DFT results

SiH₄* → SiH₃* + H* on Mo(110) already carrying 10.7 × 10¹⁴ Si adatoms/cm², supercell area of 1.12 nm² by RPBE//rev-vdW-DF2 => E_a,rev (from separately adsorbed products) 1.28 eV, E_a,app (from the gas-phase reactant) 0.44 eV